Calculated properties

We ran DFT-PBEsol on the neutral B interstitial in rhombohedral Hf$_{2}$V$_{3}$Co [R$\bar{3}$m, No. 166] (cell size N$_{atoms}$ = 24) and found that its density of states within about 0.4 eV of the Fermi energy is 0.997 states/eV per atom.
We ran DFT-HSE06 on the monoclinic Mg$_{2}$Cd$_{2}$STe$_{3}$ (010) surface [Cm, No. 8] (film thickness 6.7 Å) and found that its ionization potential is 6.05 eV.
We ran DFT-HSE06 on a (110)-oriented film of Zr$_{2}$NbIn (thickness of about 12 Å, with substitution of the outermost In by Sn) and found that its density of states within about 0.2 eV of the Fermi energy is 0.841 states/eV per atom.
We ran DD-RSH-CAM on a neutral Na vacancy (site 1 of 2) in Na2LiRhCl6 [R3] (30-atom cell) (remark: doubtful) and found that its computed largest energy gap near the Fermi level is 3.380 eV.
When the monoclinic La$_{2}$NiAu$_{2}$ (010) surface [C2/m, No. 12] (film thickness 4.0 Å) is calculated with DFT-HSE06, the computed VBM–CBM gap is 0.00 eV.
We ran DFT-PBEsol on monoclinic Fe$_{2}$Co$_{3}$Ni$_{2}$ [C2/m, No. 12] and found that its net magnetization is 1.58 μB per atom.
When CrWCN [P3m1] is calculated with DFT-PBEsol, the V/N is 9.1 A^3/atom.
We ran r²SCAN-L on neutral Ge on the Ni site (site 1 of 3) in tetragonal Y$_{2}$Ni$_{4}$Ge$_{3}$Si [P$\bar{4}$m2, No. 115] (cell size N$_{atoms}$ = 30) and found that its density of states within about 0.4 eV of the Fermi energy is 0.444 states/eV per atom.
When Mg-site Cu (site 2 of 3) in monoclinic Mg$_{3}$CdZn$_{4}$S$_{8}$ [Cm, No. 8] (on 1 of 6 sublattice sites) is calculated with DFT-r2SCAN, the cell spin magnetic moment is 0.936 μB and the maximum local spin moment is 0.401 μB.
When Rh-site Pt in cubic HfRhNi$_{4}$ [F$\bar{4}$3m, No. 216] (on 1 of 4 sublattice sites) is calculated with optB86b-vdW, the density of states within about 0.4 eV of the Fermi energy is 1.307 states/eV per atom.
When the (10-10) surface of Ti2Cu3Al [P63/mmc] (8.5 Å film) is calculated with r²SCAN+D3(BJ) (remark: doubtful: it includes the strain energy of another functional's geometry), the surface energy γ is 2.40 J m⁻².
When monoclinic Hf$_{3}$TiBr$_{10}$I$_{2}$ [Cm, No. 8] is calculated with r²SCAN+D3(BJ), the net magnetization is 0.12 μB per atom.
We ran DFT-HSE06 on the high-pressure orthorhombic FeP$_{4}$ (010) surface (film thickness 10.1 Å) and found that its computed minimum direct band gap is 1.168 eV. Experiment gives bulk FeP4 (monoclinic, P21/c) a band gap of 0.32 eV (300 K, thermal gap, twice the resistivity activation energy, resistivity vs temperature).
We ran EAM (force field) on the hexagonal Co$_{3}$Al (11$\bar{2}$0) surface [P$\bar{6}$m2, No. 187] (film thickness 7.7 Å) and found that its surface energy γ is 1.84 J m⁻².
When vanadium-site Cr in Cr3Si-type V$_{3}$Au (on 1 of 24 sublattice sites) is calculated with DFT (LDA) (remark: doubtful), the cell spin magnetic moment is 1.029 μB.
We ran DFT-HSE06 on Se-site S (next to 2 Hf and 1 Te) in a sheet of HfTeSe$_{4}$ (on 1 of 24 sublattice sites) and found that its ionization potential is 6.04 eV.